Computed values

r2SCAN predicts that Ruddlesden-Popper Hf2O7Sr3 (Cmc2_1) has a net magnetic moment of 0.00 μB/atom. r2SCAN gives Ti4Fe (I4/m) a net magnetic moment of 0.14 μB/atom. r2SCAN predicts that AlN3SiSr (P2_1) has a net magnetic moment of 0.00 μB/atom. r2SCAN+rVV10 gives AlGeSe (R-3m) a net magnetic moment of 0.00 μB/atom. PBEsol gives CaIrMg4 (Pmma) a net magnetic moment of 0.00 μB/atom. r2SCAN+U gives CuKO (I4/mmm) a net magnetic moment of 0.00 μB/atom. r2SCAN+rVV10 predicts that Cu3Tb7Te12 (P1) (remark: 4f moments left out) has a net magnetic moment of 0.00 μB/atom. r2SCAN predicts that Bi3SeTe2 (P-3m1) has a net magnetic moment of 0.00 μB/atom. r2SCAN+rVV10 predicts that O8S2Si (C2/c) has a net magnetic moment of 0.00 μB/atom. r2SCANh predicts that O3Rb2V (Cmce) has a net magnetic moment of 0.00 μB/atom. r2SCAN+rVV10 gives Pb5Se6 (C2/m) a net magnetic moment of 0.00 μB/atom. r2SCAN predicts that Bi3Sr (Pm-3m) has a net magnetic moment of 0.00 μB/atom. r2SCAN predicts that BiCu2Y5 (I4/mcm) has a net magnetic moment of 0.00 μB/atom. r2SCAN+rVV10 predicts that Bi5Hg2In (Cm) has a net magnetic moment of 0.00 μB/atom. r2SCAN+rVV10 predicts that zinc-blende GaP (F-43m) has a net magnetic moment of 0.00 μB/atom. r2SCAN predicts that Fe2V4Zr3 (P-1) has a net magnetic moment of 0.03 μB/atom. r2SCAN+rVV10 gives Sc2GeSe (I41/amd) a net magnetic moment of 0.00 μB/atom. r2SCAN gives As3Cd4Cs (P4/mmm) a net magnetic moment of 0.00 μB/atom. r2SCAN predicts that Ag2GeMnS4 (I-4) has a net magnetic moment of 0.00 μB/atom. r2SCAN predicts that Mn3GeC (Pm-3m) has a net magnetic moment of 0.60 μB/atom. r2SCAN predicts that Sc5MgIn2 (Amm2) (remark: the magnetic order is undecided) has a net magnetic moment of 0.32 μB/atom. r2SCAN gives SrO3 (Aea2) a net magnetic moment of 0.00 μB/atom. optB86b-vdW gives MnTi3 (Fm-3m) (remark: the magnetic order is undecided) a net magnetic moment of 0.40 μB/atom. r2SCAN+rVV10 gives In2Mg3Se6 (R3) a net magnetic moment of 0.00 μB/atom. r2SCAN gives Hf4N5Ta (I4/m) a net magnetic moment of 0.00 μB/atom. r2SCAN gives BaSe3 (P-42_1m) a net magnetic moment of 0.00 μB/atom. r2SCAN+rVV10 predicts that Sc3SiSe2 (C2/c) has a net magnetic moment of 0.00 μB/atom. HSE06 gives orthorhombic CdO3Ti (Pnma) a net magnetic moment of 0.00 μB/atom. r2SCAN gives Ag2AlGaS2Se2 (C2) a net magnetic moment of 0.00 μB/atom. r2SCAN gives HfVIr (Cmcm) a net magnetic moment of 0.00 μB/atom. r2SCAN gives Ag7Cu2 (I4/mmm) a net magnetic moment of 0.00 μB/atom. r2SCAN predicts that AsLa5Te4 (Immm) has a net magnetic moment of 0.00 μB/atom.